First-principles data

## monoclinic NbPtTe$_{4}$ (space group P2/m), under 3 GPa
PBE+D3(BJ) results
theoretical E$_{g}$: 0.00 eV

## MgZnW2O8 (space group P2)
PBE0@PBE results
theoretical E$_{g}$: 5.56 eV

## FeMoPAs (space group P3m1)
DFT-PBE results
theoretical E$_{g}$: 0.00 eV

## orthorhombic FeCoPdNi (space group Pmmm)
MS2 results
theoretical E$_{g}$: 0.00 eV

## cubic trimanganese tetraoxide (space group Fd-3m), under 8 GPa
rev-vdW-DF2 results
theoretical E$_{g}$: 0.00 eV

## tetragonal Cd$_{4}$GeSiO$_{8}$ (space group I-4)
PBE+D3 results
theoretical E$_{g}$: 1.37 eV

## Pt$_{3}$SSe$_{5}$, two-dimensional (2D) nanosheet
DFT-HSE06 results
theoretical E$_{g}$: 2.09 eV

## tetragonal PbCdO$_{2}$ (space group P4/mmm)
DFT-PBE results
theoretical E$_{g}$: 0.00 eV

## Li$_{3}$AlGa$_{2}$S$_{6}$, two-dimensional (2D) nanosheet
DFT-PBE results
theoretical E$_{g}$: 2.79 eV

## CdZnGa4O8 (space group F-43m)
DFT-PBEsol results
theoretical E$_{g}$: 1.98 eV

## 312 MAX phase Ti$_{3}$C$_{2}$Ge, under 1.5 GPa
r2SCAN+D3(BJ) results
theoretical E$_{g}$: 0.00 eV
experimental value: Ti3C2Ge (MAX phase, P63/mmc) at ambient pressure: band gap 0 eV (a metal, no gap)

## GeSiO4 (space group Cmmm), +3% biaxial strain in the (001) plane, other dimensions held
PBE0@PBE results
theoretical E$_{g}$: 5.12 eV

## monoclinic W$_{3}$Ge$_{2}$Si$_{4}$ (space group Cm)
DFT-PBEsol results
theoretical E$_{g}$: 0.00 eV

## rhombohedral Bi$_{3}$SbTe$_{6}$ (space group R3m), -3% equibiaxial strain in (0001)
PBE+D3(BJ) results
remark: doubtful: the gap is so narrow that the bands may be crossed or inverted
theoretical E$_{g}$: 0.13 eV

## tetragonal potassium azide (space group P4/mmm)
DFT-PBEsol results
theoretical E$_{g}$: 3.54 eV

## rhombohedral antimony sulfide (space group R-3m), -1.2% equibiaxial strain in (0001)
DFT-HSE06 results
theoretical E$_{g}$: 0.58 eV
experimental value: unstrained Sb2S3 (antimonite, Pnma): band gap 1.7 eV